| formula | space group | case | method | remark | result |
|---|---|---|---|---|---|
| Cl⁺ + Mo + 2e⁻ channel in the electron ionization of gas-phase MoCl | - | - | CCSD(T)//ωB97X-D3(BJ) | not checked against measurements | thermochemical threshold energy at 0 K 16.62 eV |
| hafnon (hafnium(IV) silicate) | - | Vac_Si defect, charge -2, spin 1, about C2 symmetry, nucleus: Si with 4 O at 1.62 to 1.63 Å, 3.4 Å from the atom with the most spin, mean of 2 alike | r2SCAN on HSE06 geometries | this charge is never the stable one | net spin on the atom (in its Voronoi cell) 0.000 electrons |
| methyl-functionalized amorphous SiO2 (model of SiOCH) with 2.8 Si-CH3/nm² and 1.4 OH/nm² | - | tricarbonyl(1,3-cyclohexadiene)ruthenium adsorbed, surface cell area 1.45 nm², p = 10 Pa | transition-state theory on ωB97M-V//r2SCAN+rVV10 | not checked against measurements; one patch of a glass that a learned potential made; the slab may have a lower form | log10 of the equilibrium fractional coverage by the intact molecule, ignoring reactions (250 °C) -8.5 |
| NaCl-type MgO with 1 Be substituted for Mg per 16 formula units | - | pseudomorphic (001) layer on TiN, Cm symmetry | r2SCAN+rVV10 | not checked against measurements | effective coordination number of Be 3; largest displacement of Be from its ideal site 0.63 Å; largest displacement of O from its ideal site 0.15 Å |
| rhombohedral Ca3Ni7B2 | R-3m | structure optimized with r2SCAN | PBEsol + Boltzmann transport with a constant mean free path | not checked against measurements | transverse orbital magnetoresistance Δρ/ρ (averaged over three axes, with field times mean free path at 100 T nm) 3.9 %; transverse orbital magnetoresistance Δρ/ρ (averaged over three axes, with field times mean free path at 1000 T nm) 110 %; longitudinal orbital magnetoresistance Δρ/ρ (averaged over three axes, with field times mean free path at 100 T nm) 2.1 %; longitudinal orbital magnetoresistance Δρ/ρ (averaged over three axes, with field times mean free path at 1000 T nm) 36 % |
| reaction Ta(Cp)* → Ta(cyclo[CCHCHCHCH])* + H* on Al-terminated Al3Ta(110) | - | - | RPBE//rev-vdW-DF2 | this method puts whole depositions too far uphill | reaction energy (each species adsorbed separately) 1.00 eV |
| beta-gallium sesquioxide | C2/m | Mn_Ga defect, charge +1, spin 3/2, on the Ga site with 6 O at a mean 2.00 Å, about Cs symmetry, nucleus: Ga with 4 O at 1.82 to 1.87 Å, 3.35 Å from the atom with the most spin, mean of 2 alike | HSE06 | the isotropic part lacks core polarization | isotropic ⁶⁹Ga hyperfine coupling a 9.07 MHz; axial ⁶⁹Ga hyperfine coupling b (A∥ = a + 2b) 0.88 MHz |
| low-density amorphous structure of InGaZnO4 at 5.53 grams per cubic centimetre | - | O atom (bonded to 2 In, 1 Ga and 1 Zn; 3.64 Å from the defect) at interstitial H (charge -1; as a hydroxyl; nearest metals Zn at 2.4 Å, Ga at 2.4 Å, Ga at 2.5 Å, Ga at 2.6 Å and In at 2.7 Å) | HSE06 on r2SCAN geometries | such values missed their lab check; a learned potential made the glass; metals trap two of the electrons, and in HSE06 such forms are almost never as stable as charge +1; includes a lasting rearrangement of the glass | quadrupole coupling C_Q of ¹⁷O 2.86 MHz |
| intermediate in the aqueous cleavage of the Ga-As bond of Ga(OH)2(H2O)-AsH2 (a cluster model of GaAs) by acid hydrolysis with H3O⁺ | - | 2 further explicit waters, etchant at 1 mol/L, hydrolysis; at this point: with the bond whole and no new group other than water on the metal | ωB97M-V/SMD//B3LYP-D4 | - | Ga-As Wiberg bond order (bond to the leaving group) 0.71; intrinsic atomic orbital charge on the central Ga 1.21 e; intrinsic atomic orbital charge on the leaving As 0.42 e |
| decomposition of surface-bound SiClOH to surface-bound OH and SiCl on silicon-terminated tetragonal WSi2(112) | - | - | harmonic transition-state theory on optB88-vdW//rev-vdW-DF2 | the same calculation in rev-vdW-DF2 missed its lab check on barriers | log10 of the forward rate constant in s⁻¹ (200 °C) 8.0; log10 of the forward rate constant in s⁻¹ (300 °C) 8.7; log10 of the forward rate constant in s⁻¹ (400 °C) 9.3 |
| gaseous (allyl)(cyclopentadienyl)palladium (PdCp(allyl)) | - | C atom (bonded to 2 H, C and Pd; one of 2 alike), isolated molecule | r2SCAN+rVV10 | - | bond length C-H 1.08 Å; bond length C-C 1.42 Å; bond length C-Pd 2.13 Å |
| gas-phase electron-impact dissociative ionization CFBr3 + e⁻ → Br⁺ + CFBr2 + 2e⁻ | - | - | PBE0-D3(BJ)//ωB97X-D3(BJ) | - | thermochemical threshold energy at 0 K 14.18 eV |
| amorphous ZrO2 on amorphous Al2O3 | - | interstitial H (charge -1; 2.0 Å into the amorphous Al2O3 from the interface; nearest its centre are H at 0.0 Å, Al at 1.6 Å and Al at 2.0 Å) in a stack | PBEsol on HSE06 geometries | atoms' shifts narrowly missed their lab check; one small model of the interface; includes a wider rearrangement of the stack | initial-state Al 2p binding-energy shift caused by the defect (one atom 1.6 Å from the defect's centre) -0.85 eV; initial-state Al 2p binding-energy shift caused by the defect (one atom 2.0 Å from the defect's centre) -0.33 eV; initial-state O 1s binding-energy shift caused by the defect (one atom 2.2 Å from the defect's centre) -1.00 eV; initial-state O 1s binding-energy shift caused by the defect (one atom 2.3 Å from the defect's centre) -0.45 eV; initial-state O 1s binding-energy shift caused by the defect (one atom 2.5 Å from the defect's centre) -0.07 eV; initial-state O 1s binding-energy shift caused by the defect (one atom 2.6 Å from the defect's centre) -0.60 eV |
| the gas-phase silylation CoCl2 + SiH4 → Co(SiH3)Cl + HCl | - | - | CCSD(T)//ωB97X-D3(BJ) | not checked against measurements; the saddle lies below the separated products; its basis overbinds saddles with such heavy atoms, so the barrier is probably too low | activation enthalpy at 298 K (from separated reactants, quartet path) 136.3 kJ/mol |
| amorphous indium gallium oxide with an atomic In:Ga ratio of 1:1 | - | Ga atom (bonded to 5 O; 3.24 Å from the defect) at an O vacancy holding one H (charge -1; as H on metal; the missing O was bonded to 3 In; nearest metals In at 1.7 Å, In at 1.9 Å, In at 2.4 Å, Ga at 3.4 Å and In at 3.4 Å) | r²SCAN | not checked against measurements; a learned potential made the glass; metals trap two of the electrons, and in HSE06 such forms are almost never as stable as charge +1; without the cell's charged background, about 0.2 eV higher per unit of positive charge; with the core hole its sign may differ | initial-state Ga 1s binding-energy shift (relative to its element's mean in the defect-free film) -0.22 eV; initial-state Ga 1s binding-energy shift (relative to the same atom without the defect) 0.09 eV |
| Cl⁻ formation from gaseous TiH2Cl by electron-induced ion-pair dissociation, leaving a rearranged TiH2⁺ fragment | - | - | r2SCAN-D4//ωB97X-D3(BJ) | not checked against measurements | thermochemical threshold energy at 0 K 8.13 eV |
| freestanding anatase (I41/amd) TiO2 (110) slab with 4 cation layers | - | without adsorbed species | LDA on r2SCAN+rVV10 geometries | not checked against measurements; these methods wrongly put other TiO2 phases below rutile | energy relative to the bulk rutile (P42/mnm) phase 966.6 meV per cation; energy of the crystal that it was cut from relative to the bulk rutile (P42/mnm) phase -35.8 meV per cation |
| Cu impurity in the Σ5 (001) twist GB of bcc Mo | - | solute concentration at the boundary of 1 atom/0.99 nm² | r²SCAN | not checked against measurements | free-surface segregation energy from a substitutional site in bulk Mo (negative if bound) (solute left where the cleavage finds it) -1.33 eV |
| bare ruthenium(0001) | - | tetrakis(dimethylamido)hafnium adsorbed on a full inhibitor layer of hexamethyldisilazane (bound by SiMe3(NHSiMe3) → Si2C6H18N* + ½ H2; 1.9 per nm²), lateral cell area: 1.57 nm² | r2SCAN+rVV10 | not checked against measurements | molecular adsorption energy (negative if bound) -0.70 eV |
| monoclinic P21/c ZrO2 co-doped with Y (9.38%) and V (9.38%) on the cation sublattice | - | relaxed lattice parameters and positions (zero stress), one Zr26Y3V3O64 SQS, no configurational averaging | PBEsol | not checked against measurements | shortest edge of the pseudocubic cell 5.124 Å; middle edge of the pseudocubic cell 5.176 Å; longest edge of the pseudocubic cell 5.351 Å |
| TiF3 adsorbed on Al-terminated Al3Ti(110) | - | - | RPBE//rev-vdW-DF2 | the same calculation in rev-vdW-DF2 missed its lab check | adsorption energy (negative if bound) -1.56 eV; formation energy (against Ti(s), HF(g) and H2(g)) -4.93 eV |
| a single Al adatom at an A step (with a square microfacet), with Si in every second site of its edge, of Al(111) | - | - | PBEsol | the same calculation in r2SCAN+rVV10 missed its lab check on metal adatoms; the adatom is metastable, as it's lower once it enters or rearranges the surface; the added element's arrangement is assumed | adsorption energy at the step's foot, from the free atom (negative if bound) -3.619 eV |
| 4H-carborundum | - | P_C–Vac_Si pair, on the hexagonal site of C and the quasi-cubic site of Si, magnetic moment 1 μB at charge -2 and 0 μB at charge -3, metastable configuration at charge -3 | HSE06 | the same atoms are lower as another defect | mass-weighted displacement ΔQ between the charge states (-2/-3) 1.12 amu^½ Å; largest displacement of an atom between the charge states (-2/-3) 0.13 Å |
| the Si adatom on Hf/Si-terminated C49 HfSi2(001) | - | ideal cut | RPBE | the same calculation in r2SCAN missed its lab check on pure metals' adatoms; a lower path may exist; this ideal face wouldn't be stable in equilibrium | migration barrier (across [100]) 1.59 eV; migration barrier counted from the lowest metastable state on its path (across [100]) 1.16 eV |
| hexagonal lanthanum sesquioxide | - | C_O defect, most stable geometry for each charge state | r²SCAN | not checked against measurements | relaxation volume (charge -2, Fermi level at the valence band top) 11.8 Å³; relaxation volume (charge -2, Fermi level at the conduction band bottom) 11.2 Å³; slope of the formation energy with tensile biaxial strain in the (001) plane (charge -2, Fermi level at the valence band top) -119 meV/%; slope of the formation energy with tensile strain under uniaxial stress along [100] (charge -2, Fermi level at the valence band top) -23 meV/% |
| isolated Zn atom dissolved in borosilicate glass (B/Si = 4/15) | - | charge state +1, EF at midgap, averaged over the lowest-energy site of each cell | r2SCAN+rVV10 on r2SCAN geometries | not checked against measurements; the glass is a bond-switching model | solution energy (against bulk Zn) 2.12 eV; solution energy (against a free Zn atom) 0.43 eV |
| clean C54-TiSi2(001) slab | - | C atom (bonded to 3 H and O) of intact adsorbed MeOH, surface coverage 0.64 nm⁻² | r2SCAN on r2SCAN+rVV10 geometries | the thin slab distorts; the surface is metastable, as it has a lower form | Bader charge of C (ground state) 0.39 e; Bader charge of C (with the core hole, counting its charge) -0.68 e; adsorbate's gain of Bader electrons with the core hole (which overstates the charge transfer) 0.48 |
| pair of neutral N and Na atoms in vacuum | - | lowest electronic state obtained, classical binary collision, repulsive part of the potential only, energy in the centre-of-mass frame | scalar-relativistic r2SCAN | not checked against measurements | momentum-transfer cross section (at 100 eV) 1.60 Å²; momentum-transfer cross section (at 300 eV) 0.828 Å²; momentum-transfer cross section (at 1000 eV) 0.349 Å²; momentum-transfer cross section (at 3000 eV) 0.123 Å² |
| bare tungsten(110) | - | reaction Hf(NEtMe)4 → Hf(NEtMe)3* + NEtMe* (Hf(NEtMe)4 = tetrakis(ethylmethylamido)hafnium), surface cell area 1.13 nm², p = 10 Pa | transition-state theory on r2SCAN+rVV10 | this method missed its lab check on sticking probabilities; crowded by its periodic images; with estimated vibrations | log10 of the prefactor of the reaction from the adsorbed state in s⁻¹ (250 °C) 13.1; log10 of the rate constant of the reaction from the adsorbed state in s⁻¹ (250 °C) 7.5 |
| bare (0001) surface of β-Si3N4 | - | etch step CF4(g) → CF2 (on 1 N) + 2 F (each on 1 Si) (CF4 breaking its C-F bond), lateral cell area of 1.50 nm² | HSE06-D3(BJ)//r2SCAN+rVV10 | not checked against measurements; the surface is metastable, as it has a lower form | activation barrier (from the adsorbed state) 0.95 eV; transition-state energy (relative to the separated reactants) 0.68 eV; reverse barrier 5.35 eV; overall barrier (largest rise from any state to a later one) 0.95 eV |
| regular Si-Si bond site in the near-interface region of SiO2 on (001)-oriented Si0.75Ge0.25 pseudomorphically strained to Si | - | 1.6 Å into the Si0.75Ge0.25 from interface 1, total charge 0, reaction: among the atoms of Si-Si + H2O, a step that breaks Si-Si and O-H and forms Si-O, Si-H and Si-O | r²SCAN | one path at one site in one model; a more direct path may be much lower; only H's modes are counted, with one too many at the saddle; not checked against measurements | zero-point correction to the forward barrier (with hydrogen) -0.093 eV; zero-point correction to the forward barrier (with deuterium) -0.066 eV; zero-point correction to the reverse barrier (with hydrogen) 0.017 eV; zero-point correction to the reverse barrier (with deuterium) 0.012 eV; zero-point correction to the reaction energy (with hydrogen) -0.109 eV; zero-point correction to the reaction energy (with deuterium) -0.077 eV |
| rock-salt magnesium monoxide | - | F_O–N_O pair, most stable geometry for each charge state | HSE06 | not checked against measurements | relaxation volume (charge +1, Fermi level at the valence band top) 5.1 Å³; relaxation volume (charge +1, Fermi level at the conduction band bottom) 15.4 Å³ |